Calculated properties

r2SCAN+rVV10 predicts that stannite-type ZnCu2SiSe4 has a magnetic moment per atom of 0.00 μB per atom.
DFT (r2SCAN) predicts that scandium bismuth selenide (Sc4Bi3Se) (space group Cmmm, #65) has a crystal density of 7.22 g cm⁻³, a decomposition energy (negative if stable) of 46 meV per atom, an E_coh per atom of 4.23 eV atom⁻¹ and a DOS at the Fermi level of 0.34 per eV per atom.
DFT (r2SCAN) gives the Sc-Hf compound ScHf (space group P-6m2, #187) a volume per atom of 23.1 Å^3/atom.
full matrix elements in PBEsol, on HSE06's bands predicts that stannite CuZn2InS4 (space group I-42m) has a μ_n computed using full matrix elements of 640 cm2/V·s.
DFT (r2SCAN) predicts that thallium bismuth sulfide (TlBiS2) (space group R-3m, #166) has a crystal density of 7.26 g cm⁻³, a decomposition energy (negative if stable) of -19 meV per atom and an E_coh per atom of 3.06 eV atom⁻¹.
DFT (r2SCAN) gives the Fe-Co compound Fe3Co7 (space group P4/mmm, #123) a crystal density of 8.58 g cm⁻³, a decomposition energy (negative if stable) of 1 meV per atom, an E_coh per atom of 4.84 eV atom⁻¹ and a DOS at the Fermi level of 0.54 per eV per atom.
an independent-particle absorption spectrum (r2SCAN, shifted to r2SCAN+rVV10's gap) predicts that cadmium indium selenide (CdIn2Se4) (space group I-42m, #121) has a computed offset of the absorption edge above E_g of 0.10 eV.
Boltzmann equation in the hybrid HSE06, with Ga's mass set to 52 predicts that scandium gallium oxide (Sc3GaO6) (space group R-3, #148) (temperature: 300, mass of: Ga, mass: 52.0) has a relative coherence contribution to the lattice thermal conductivity at 300 K (BTE, HSE06, mass of one element modified) of 6.67 %, a HSE06-BTE ratio of four-phonon to total scattering for heat-conducting modes at T = 300 K, with the mass of one atomic species altered of 2.5 %, a median mean free path for heat conduction at 300 K from the phonon Boltzmann equation with HSE06 and a modified mass for one element of 56.9 nm, a HSE06 phonon BTE thermal conductivity in the a direction at 300 K with a modified mass for one atomic species of 13.69 W/(m K), a κ_L along b at 300 K (BTE, HSE06, one element's mass modified) of 13.69 W/(m K) and a lattice thermal conductivity along the c axis at 300 K (BTE, HSE06) with the atomic mass of one element altered of 12.66 W/(m K).